DFT results

[r2SCAN] rhombohedral GaAg₂NiLa₄ (R3̄m, No. 166): mass density = 7.182 g cm⁻³, mean NN distance = 3.116 Å, unit-cell edge length a = 5.306 Å, length of lattice vector c = 25.59 Å, mean Ni-site bond distance (CN = 8) = 3.147 Å
[r2SCAN] tetragonal Mg₂Ca₆CN (P4/mmm, No. 123), at p = 0.5 GPa: average volume per atom = 26.0 Å³/atom
[r2SCAN] MgPd5Al2 (I4/mmm): average volume per atom = 14.7 Å³/atom
[PBEsol] Mo2InC (R3m): average volume per atom = 14.3 Å³/atom
[MACE-MPA-0 (machine-learned potential)] SrCu2S4 (I41/a) (remark: without LO-TO splitting): highest Γ-point phonon frequency = 352 cm⁻¹
[r2SCAN+SOC] monoclinic Mo₂As₃ (C2/m, No. 12), (001) biaxial strain, ε = -0.8%: density of electronic states g(E) within roughly 0.2 eV on either side of the Fermi level = 0.372 states/eV per atom
[PET-OMat-S (machine-learned potential)] tetragonal RhReHf₂ (P4/mmm, No. 123): formation energy from the elements = -0.71 eV atom⁻¹
[HSE06+D3] triclinic C₄Br₄S₃ (P1̄, No. 2), at p = 2 GPa: computed band gap Eg = 2.43 eV
[TASK] monoclinic ordered PbS₀.₂₅Se₀.₇₅ (C2/m, No. 12) (remark: doubtful): directional harmonic mean hole mass ⟨1/mh*⟩⁻¹ = 0.167 mₑ
[PET-OMAD-S (machine-learned potential)] tetragonal AlIrTcTa (P4₂/mmc, No. 131): bulk modulus B = 248 GPa
[r2SCAN+D3(BJ)-ATM+SOC] rhombohedral Al₃Ga₃InAs₇ (R3m, No. 160), keeping the InGa₃Al₃P₇ lattice: computed minimum direct band gap = 1.235 eV
[MACE-MPA-0 (machine-learned potential)] tetragonal Ag₆CaSb₂ (P4/mmm, No. 123) (remark: without LO-TO splitting): highest Γ-point phonon frequency = 140 cm⁻¹